MnHfFe4O8 [F-43m] by r²SCAN (remark: not the ground state) -> net magnetic moment μ 1.64 μB/atom
ordered PbSn0.5Ge0.5Cl4 [Pm] by GGA-PBEsol (remark: doubtful: it includes the strain energy of another functional's geometry) -> formation energy -1.04 eV/atom
hexagonal WC [P-6m2], under -1.5% of biaxial strain in the (0001) plane by GGA-PBEsol -> lattice parameter a 2.858 angstrom, lattice parameter c 2.847 angstrom; vs observed: unstrained WC (hexagonal, P-6m2): a = 2.91, c = 2.84 Å
Al2AsN [Cm], Sn_Al (site 3 of 4), 1 in 16 by GGA-PBEsol -> density of electronic states g(E) within roughly 0.4 eV on either side of the Fermi level 0.113 states/eV per atom